1. ordered MoS0.5Se1.5 (P3m1): rev-vdW-DF2 calculated smallest direct gap 1.191 eV